Formula	Symmetry	Case	Functional	Remark	Result
amorphous In-Ga oxide (In:Ga = 1:2)	-	O atom (neighbours Ga at 1.85 Å (which has 4 O), Ga at 1.90 Å (5 O), In at 2.13 Å (6 O)), defect-free, quenched sample 6, 1 eV broadening, energy scale calibrated to ZnO's measured peak	LAK with a full core hole on r²SCAN geometries	not checked against measurements; a learned potential made the glass	O K-edge XANES peak height (absolute cross section, peak 1 of 3) 1.40 Mb; O K-edge absorption cross section at the 2nd of 3 peaks 0.76 Mb; O K-edge XANES peak cross-section (peak 3 of 3) 0.58 Mb
MgO	Fm-3m	Al on Mg's site next to a vacancy of O, charge +1, atom: Mg with 5 O at 2.08 to 2.12 Å, 2.1 Å from the defect	r²SCAN	-	net Bader charge on Mg in the ground state 1.64 e; change in Mg Bader charge relative to the perfect crystal -0.03 e
reaction Ru(Me-amd)2(CO)2* → Ru(CH3NC(CH3)NCH2)(Me-amd)(CO)2* + H* on Ru(0001) precovered with 5.0 O per nm²	-	1.59 nm² cell, Me-amd: N,N'-dimethylacetamidinate	rev-vdW-DF2	this method missed its lab check on clean surfaces' barriers	activation energy (Ea) relative to the adsorbed reactant state 0.46 eV; transition-state energy relative to the gas-phase reactant -3.37 eV; transition-state destabilisation relative to the clean surface, both energies referenced to the gas (positive = less stable) 0.94 eV
hexagonal TaN	P-62m	C bound to the Ta vacancy, lowest-energy Ta site, C with 1 N neighbours, host N atoms displaced from their ideal lattice positions	r²SCAN	-	QTAIM atomic charge q(C) -0.48 e; Bader atomic volume of carbon 9.1 Å3
monoclinic HfO2	P21/c	Ti_Hf–N_i complex, spin magnetic moments of 1 and 0 μB in charge states 0 and -1, respectively	HSE06	one charge is never the lowest (negative U); such barriers missed their lab check, and real ones can be far lower	classical electron trapping barrier from configuration-coordinate potential energy curves, defect charge 0 before capture 0.51 eV; Marcus electron-capture barrier, q = 0 0.45 eV
hydroxylated anatase TiO2(001), with 4.7 terminal OH per nm²	-	N atom (bonded to H and 2 C) of intact adsorbed imidazole, coverage 0.78 per nm²	r²SCAN on r²SCAN+rVV10 geometries	the real surface's full reconstruction is left out	net Bader charge of the nitrogen atom in the ground state -1.34 e; QTAIM charge of N in the presence of the core hole, including the hole's charge -1.23 e; change in adsorbate Bader electron population from the ground state to the core-hole state (overestimates electron transfer) 0.13
H-Si(110) surface with each top Si atom singly terminated	-	etch step (*Si)(*SiH)2Si• + ClF3(g) → (*Si)(*SiH)2SiF + ClF2(g) (the dangling bond taking F from ClF3), lateral cell size: 1.25 nm²	r²SCAN+rVV10	its k-points omit Γ, so the gap may be too wide	highest occupied level of the slab relative to the vacuum level before reaction -5.07 eV; lowest unoccupied level of the slab relative to the vacuum level before reaction -3.87 eV
amorphous InGaZnO_x (In/Ga/Zn molar ratio 3/2/1)	-	O atom (bonded to 2 In and 1 Ga; 3.78 Å from the defect) at an O vacancy holding two H (charge 0; as two H on metals; the missing O was bonded to 2 In, 1 Ga and 1 Zn; nearest metals Zn at 1.7 Å, Ga at 2.0 Å, In at 2.8 Å, In at 2.8 Å and In at 3.2 Å)	r²SCAN	such values missed their lab check; a learned potential made the glass; includes a lasting rearrangement of the glass	C_Q (e²qQ/h) of ¹⁷O 3.73 MHz; quadrupolar asymmetry 0.49
w-AlN	-	Si_Al–N_i complex, charge +1, spin 1/2, about Cs symmetry, nucleus: Al with 4 N at 1.87 to 1.89 Å, 4.21 Å from the atom with the most spin, mean of 2 alike	r²SCAN on HSE06 geometries	the isotropic part lacks core polarization	²⁷Al isotropic hyperfine coupling constant 4.28 MHz; ²⁷Al dipolar hyperfine coupling b (A∥ = a_iso + 2b) 0.57 MHz
interstitial hydrogen near the interface between amorphous HfO2 and the underlying amorphous SiO2	-	amorphous HfO2 layer, 1.8 Å away from interface 1, bonded to 1 oxygen when the charge is +1 and to 2 hafnium when it is -1, Fermi level at the top of the valence band of amorphous HfO2, with respect to H2 molecules	r²SCAN	one site in one model; its depth differs with its charge; not checked against measurements	formation energy, charge state +1 -2.32 eV
an O vacancy with added S near the interface of amorphous HfO2 on amorphous In3GaZn2O8	-	0.1 Å into the amorphous HfO2 from interface 1	HSE06	one site in one model	net spin magnetic moment in charge state +6 0.00 Bohr magnetons; S–O bond length, the shortest bond of the S atom, in charge state +6 1.496 angstrom; IAO atomic charge of S for the defect in charge state +6 1.78 e
Ge(100) (2×1) surface with two H per dimer, one on each dimer atom	-	reaction Ge-H* + ZrCp(NMe2)3 → Ge-NMe2* + ZrH(C5H5)(NMe2)2 (ligand's swap with surface hydrogen), 1.28 nm² simulation cell	r²SCAN+rVV10	not checked against measurements	reactant adsorption energy (negative if bound) -0.68 eV; overall reaction energy, from separated reactants to separated products 0.72 eV; reaction energy to the adsorbed product state, referenced to the separated reactants, before desorption 0.18 eV; ΔE_des of the gaseous product 0.55 eV
amorphous In-Zn oxide (In:Zn = 1:2)	-	O atom (neighbours Zn at 2.02 Å (which has 4 O), Zn at 2.04 Å (4 O), In at 2.09 Å (5 O), In at 2.16 Å (6 O)), defect-free, quenched sample 1, 1 eV broadening, energy scale calibrated to ZnO's measured peak	r²SCAN with half a core hole	not checked against measurements; a learned potential made the glass	O K-edge XANES peak height (absolute cross section, peak 1 of 3) 1.18 Mb; O K-edge absorption cross section at the 2nd of 3 peaks 1.12 Mb; O K-edge XANES peak cross-section (peak 3 of 3) 0.48 Mb
Ge at the Cu/TaN coincidence phase boundary, (111) plane of Cu against the Ta-terminated (0001) plane of WC-type TaN	-	Γ = 1/0.66 atoms/nm², 4:3 interface supercell, twisted by 30°, TaN lattice strained -0.6% and -0.6%	PBEsol	the same calculation in r2SCAN missed its lab check; an idealized interface, with no sites tried inside the TaN; the conductor would break within itself first	Rice-Wang change in cleavage work per impurity atom (negative when embrittling), impurity left on the TaN side of the cleaved interface -0.50 eV
cubic NiAl	Pm-3m	interstitial He diffusion	RPBE on rescaled r²SCAN geometries	not checked against measurements	migration barrier for 3D diffusion without ZPE correction 0.05 eV; 3D diffusion barrier with r2SCAN zero-point correction 0.02 eV
HCHO* → HCO* + H* on Mo(110) precovered with 2.9 (CH3)3CN/nm²	-	periodic surface cell of 1.75 square nanometres	harmonic transition-state theory on RPBE//rev-vdW-DF2	any barrier to entering the layer is left out	log10(reaction probability per collision from the gas) at 300 °C, site blocking by the layer ignored 0.0
dissociation step cyclo[C(CH2CH3)(SiH)CHCHCHCH]_ads → CpEt_ads + SiH_ads on the CoSi2(110) slab with Co and Si in its terminating layer	-	-	harmonic transition-state theory on RPBE//rev-vdW-DF2	-	log10 of the forward rate constant in s⁻¹ at 200 °C 7.3; log10 of the forward rate constant in s⁻¹ at 300 °C 8.5; log10 of the forward rate constant in s⁻¹ at 400 °C 9.3; log10(k_rev/s⁻¹) at 300 °C, per site at unit coverages 2.1
cubic CoAl	Pm-3m	(100) biaxial tension, equal in-plane strains, zero out-of-plane normal stress	r²SCAN	run without spin, though a magnetic state lies lower at the highest stress; past the first instability in r2SCAN	in-plane Cauchy stress (σ1 + σ2)/2 under 6% biaxial strain 19.2 GPa; in-plane Cauchy stress (σ1 + σ2)/2 under 8% biaxial strain 23.7 GPa; in-plane Cauchy stress (σ1 + σ2)/2 under 10% biaxial strain 27.4 GPa; in-plane Cauchy stress (σ1 + σ2)/2 under 12% biaxial strain 30.4 GPa; in-plane Cauchy stress (σ1 + σ2)/2 under 14% biaxial strain 32.7 GPa; in-plane Cauchy stress (σ1 + σ2)/2 under 16% biaxial strain 34.5 GPa
reaction Ir(acac)(CO)2* → Ir(CO)2* + acac* on Ir(211) precovered with 1.6 acac per nm²	-	1.82 nm² cell, acac: acetylacetonate	harmonic transition-state theory on RPBE//rev-vdW-DF2	the layer rearranges into a higher form than its reference, and a lower one may exist; the layer has a lower arrangement that the search missed; the barrier may be too high, as the path starts above the reactants' lowest state; the search may have missed a lower arrangement of the layer; may be too fast, as any rise to the separated fragments isn't counted	log10 of the forward rate constant in s⁻¹ at 200 °C 5.8; log10 of the forward rate constant in s⁻¹ at 300 °C 7.0; log10 of the forward rate constant in s⁻¹ at 400 °C 7.7
substitutional indium (In_Al) near the interface in an amorphous Al2O3-on-InGaZnO4 stack, both layers amorphous	-	1.4 Å from interface 2 in a-Al2O3, coordinated by 4 O	r²SCAN	one site in one model; shallow levels aren't counted	Fermi-level-independent charge state in the band gap of amorphous InGaZnO4 0.00 e
N2O adsorbed at the bare (110) facet of In0.5Ga0.5As	-	molecular adsorbate, areal density 0.69 nm⁻²	r²SCAN+rVV10	this method missed its lab check; the alloy is an ordered stand-in	E_ads (negative for stable adsorption) -0.35 eV
a-InGaZnO4 terminated by OH at an areal density of 6.9 nm⁻²	-	band of the bend of OH bonded to Ga (one mode per cell) at the reacting site before the step O-H* + O-SiMe2(NMe2)* → (O)2SiMe2* + HNMe2 (earlier: SiMe2(NMe2)2 binds at O-H and loses NMe2 as HNMe2), slab model with a cell area of 1.2 nm²	rev-vdW-DF2	not checked against measurements; one small patch, and a learned potential made the glass	absolute IR intensity A per cell (E-field perpendicular to the surface) 8.7 km/mol
α-cristobalite SiO2(101) with OSiMe3 and OH coverages of 2.4 and 2.4 nm⁻²	-	C atom (in a molecule with no bond to the surface; bonded to 3 H and N; one of 6 alike) of intact adsorbed SiH(NMe2)3, coverage 0.61 × 10¹⁴ cm⁻²	r²SCAN on r²SCAN+rVV10 geometries	one of several forms of this termination	net Bader charge of the carbon atom in the ground state 0.31 e; QTAIM charge of C in the presence of the core hole, including the hole's charge -0.79 e; change in adsorbate Bader electron population from the ground state to the core-hole state (overestimates electron transfer) 0.09; peak-to-peak variation of the initial-state carbon 1s shift among like atoms 0.43 eV
Si-C cleavage by NH2O⁻(aq) in Si(OH)2F-CH2SiH3 (cluster model for SiC or SiCO)	-	microsolvated by 3 extra waters, 1 mol/L etchant, associative route	LC-ωPBE-D3(BJ)/SMD//B3LYP-D4	this method missed its lab check; B3LYP-D4 and ωB97M-V disagree, so the saddle may be misplaced	Δ‡G at 25 °C (greatest increase from the reactants or any preceding local minimum) 143.7 kJ mol⁻¹; per-bond log10 TST rate (rate in s⁻¹) for 1 M etchant at T = 25 °C -12.4